DFT results

SrPbTi<sub>2</sub>O<sub>6</sub> (P4/mmm, #123), ε<sub>biax</sub> = -1% in the (001) plane
functional: DFT-r2SCAN
average volume per atom: 12 A^3/atom